1. ZnBiNO (P4/nmm, no. 129), at a pressure of 12 GPa: GGA-PBEsol average volume per atom 12.4 Å³/atom
2. SrNiMnGe2 (I-4m2, no. 119), biaxial ε∥ = -1%, (110) plane: GGA-PBEsol average volume per atom 17.7 Å³/atom